Calculated properties

Crystal & Space group & System & Theory & Remark & Result & expt. \\
\hline
Pm-3m Pd3Sn(100) on Pm-3m KZnF3(100) & - & - & r²SCAN+rVV10 & this method failed a lab check: work of separation & W$_{sep}$ 1.06 J m-2 & - \\
Mo$_2$GaC(0001) on Zn$_2$PN$_3$(100) & - & - & r²SCAN+rVV10 & - & shortest nearest-neighbor distance across the interface 2.19 Å; interfacial dipole 0.902 eV & - \\
Fm-3m TmN(100) on P63mc AlN(10-10) & - & - & r²SCAN+rVV10 with HSE06 band edges & 4f levels left out & hole barrier from the film into the substrate 1.35 eV; electron barrier from the substrate into the film -3.36 eV & - \\
Fm-3m ZrN(100) on F-43m BAs(110) & - & - & r²SCAN+rVV10 & - & shortest nearest-neighbor distance across the interface 2.49 Å; interfacial dipole -3.15 eV & - \\
Ti$_3$Sr gate electrode on a-SiO$_2$ & - & - & r²SCAN with HSE06 band edges & a learned potential made the glass; doubtful & hole injection barrier 6.59 eV & - \\
β-Ga$_{1.25}$Al$_{0.75}$O$_3$/β-In$_{0.5}$Al$_{0.5}$GaO$_3$ heterostructure, coherently strained to (010)-oriented β-Ga$_2$O$_3$ & - & - & a dielectric-dependent hybrid + spin-orbit coupling & - & electron barrier from the first layer into the second layer -0.878 eV; calculated energy gap of the first layer 5.78 eV; calculated energy gap of the second layer 4.69 eV & - \\
Hf$_5$Al$_3$N(10$\bar{1}$0) on Au(100), lattice match 4 & - & - & r²SCAN+rVV10 & - & W$_{sep}$ 3.60 J m-2; shortest nearest-neighbor distance across the interface 2.43 Å; CPD -0.480 eV & - \\
KAlF$_4$(001) on SrO(100) & - & - & r²SCAN+rVV10 & - & W$_{sep}$ 0.489 J m-2; shortest nearest-neighbor distance across the interface 2.54 Å; interfacial dipole -1.31 eV & - \\
Hf(10$\bar{1}$1) on CrO$_2$(110) & - & - & r²SCAN+rVV10 & - & W$_{sep}$ 6.70 J m-2; shortest nearest-neighbor distance across the interface 2.08 Å; CPD -1.99 eV & - \\
Hf$_2$Ti & #194 & - & r2SCAN meta-GGA & - & modulus of rigidity (G) 66 GPa; Young modulus 162 GPa & - \\
MgBr2 on PbBi2Te4 & - & - & r²SCAN+rVV10 & - & interfacial binding energy (E$_b$) 9.94 meV/Å^2; d$_{interlayer}$ 3.52 Å; interfacial dipole -0.138 eV & - \\
NiF$_2$(100)/TiO$_2$(100) (P4$_2$/mnm) interface & - & - & r²SCAN+rVV10 with HSE06 band edges & - & hole barrier from the film into the substrate -0.685 eV; electron barrier from the substrate into the film 1.93 eV & - \\
bilayer with MoTe$_2$ on top of W$_{0.25}$Mo$_{0.75}$S$_2$ & - & - & r²SCAN+rVV10 & - & interfacial binding energy (E$_b$) 17.5 meV/Å^2; d$_{interlayer}$ 3.64 Å; interfacial dipole -0.105 eV & - \\
P63/mmc Mg(10-10) on Cmce FeSi2(110) & - & - & r²SCAN+rVV10 & this method failed a lab check: work of separation & W$_{sep}$ 2.03 J m-2 & - \\
MnAl$_3$ & #139 & spin polarisation off & r2SCAN meta-GGA & - & volumetric mass density 4.16 g/cc; E$_{coh}$ per atom 3.52 eV atom⁻¹; electronic density of states at the Fermi level N(E$_F$) 1.255 per eV per atom & MnAl3 (phase not stated): density = 3.896 g/cm³ (X-ray) \\
ZrTi$_2$Sb & #63 & - & r2SCAN meta-GGA & - & average volume per atom 20.0 Å³ per atom & - \\
HfO$_2$(001) (Pbca) on RuGe(100) & - & - & r²SCAN+rVV10 & - & W$_{sep}$ 1.34 J m-2; shortest nearest-neighbor distance across the interface 1.92 Å; interfacial dipole 0.264 eV & - \\
Ti$_2$AlC(0001) on YAg(111) & - & - & r²SCAN+rVV10 & - & W$_{sep}$ 3.00 J m-2; shortest nearest-neighbor distance across the interface 2.80 Å; CPD 1.33 eV & - \\
4H SiC(10$\bar{1}$0) on MgO(100) & - & - & r²SCAN+rVV10 & - & W$_{sep}$ 1.19 J m-2; shortest nearest-neighbor distance across the interface 1.68 Å; interfacial dipole 1.78 eV & - \\
PtF$_4$(100) on AgCoO$_2$(0001) & - & - & r²SCAN+rVV10 & - & W$_{sep}$ 1.91 J m-2; shortest nearest-neighbor distance across the interface 2.21 Å; interfacial dipole 6.50 eV & - \\
In0.8125Al0.1875As/InAs0.8125Sb0.1875 on InAs0.8125Sb0.1875(001) & - & - & HSE06 + spin-orbit coupling & - & electron barrier from the first layer into the second layer -0.171 eV; hole barrier from the first layer into the second layer -0.156 eV; calculated energy gap of the first layer 0.435 eV; calculated energy gap of the second layer 0.109 eV & - \\
YInO$_3$/NaSb$_{0.75}$Nb$_{0.25}$O$_3$ heterostructure, coherently strained to (001)-oriented SrTiO$_3$ & - & - & a dielectric-dependent hybrid + spin-orbit coupling & - & hole barrier from the first layer into the second layer 1.10 eV; calculated energy gap of the first layer 4.90 eV; calculated energy gap of the second layer 4.30 eV & - \\
CuNbO$_3$(110) on PbSe(110) & - & - & r²SCAN+rVV10 & - & W$_{sep}$ 0.683 J m-2; shortest nearest-neighbor distance across the interface 2.34 Å; interfacial dipole 1.23 eV & - \\
Fdd2 Au2O3(010) on P21/c SrNb2O6(010) & - & - & r²SCAN+rVV10 with HSE06 band edges & - & hole barrier from the film into the substrate 0.753 eV; electron barrier from the substrate into the film -1.26 eV & - \\
ZnSiO$_3$(110)/La$_2$SiO$_5$(100) interface & - & - & r²SCAN+rVV10 with HSE06 band edges & - & hole barrier from the film into the substrate -0.847 eV; electron barrier from the substrate into the film -1.54 eV & - \\
bilayer In$_2$Te$_5$ (space group 15) & - & - & r²SCAN+rVV10 & this method failed a lab check: work of separation & work of separation W$_{sep}$ 0.285 J m-2 & - \\
Pm-3m TiIr3(110) on Fdd2 Au2O3(010) & - & - & r²SCAN+rVV10 with HSE06 band edges & this method failed a lab check: a barrier's change between two metals on one substrate & electron injection barrier 1.31 eV; hole injection barrier 1.19 eV & - \\
Fm-3m TiN(100) on Fm-3m K2PtCl6(100) & - & - & r²SCAN+rVV10 with HSE06 band edges & this method failed a lab check: a barrier's change between two metals on one substrate & electron injection barrier 0.439 eV; hole injection barrier 2.49 eV & - \\
ZnBe3Te4 & P-43m & - & r2SCAN meta-GGA & - & ΔE$_f$ -0.47 eV atom⁻¹ & - \\
HgI$_2$(001) on RbCaF$_3$(110), lattice match 3 & - & - & r²SCAN+rVV10 & - & W$_{sep}$ 0.267 J m-2; shortest nearest-neighbor distance across the interface 2.78 Å; interfacial dipole 0.0754 eV & - \\
ZnSnP$_2$(100) on BaHfN$_2$(001) & - & - & r²SCAN+rVV10 & - & W$_{sep}$ 1.18 J m-2; shortest nearest-neighbor distance across the interface 1.69 Å; interfacial dipole 3.43 eV & - \\
Fd-3m LaMg2(100) on Fm-3m MgO(100) & - & - & r²SCAN+rVV10 with HSE06 band edges & this method failed a lab check: a barrier's change between two metals on one substrate & electron injection barrier 2.31 eV; hole injection barrier 4.39 eV & - \\